DFT results

carbon (Fd-3m), nearest-neighbor Mg_C–Sn_C pair, charge +2, spin 1, about C3v symmetry, nucleus: C with 4 C at 1.53 to 1.55 Å, 2.37 Å from the atom with the most spin, mean of 3 alike | HSE06 (remark: probably depends on the cell's size) | A(¹³C) principal value (smallest in magnitude): 3.61 MHz | ¹³C hyperfine tensor eigenvalue with the second-largest absolute value: 3.62 MHz | largest-magnitude principal value of the ¹³C hyperfine tensor: 8.47 MHz | core polarisation term of the ¹³C isotropic HFCC: -1.66 MHz
β-carborundum, Ir_Si center, 3C polytype, charge 0, spin 1/2, about Cs symmetry, nucleus: C with 4 Si at 1.88 to 1.89 Å, 4.77 Å from the atom with the most spin, mean of 2 alike, the 3rd highest in isotropic coupling's size of 4 such | HSE06 (remark: probably depends on the cell's size) | A(¹³C) principal value (smallest in magnitude): 11.5 MHz | ¹³C hyperfine tensor eigenvalue with the second-largest absolute value: 11.5 MHz | largest-magnitude principal value of the ¹³C hyperfine tensor: 13.6 MHz | core polarisation term of the ¹³C isotropic HFCC: -0.33 MHz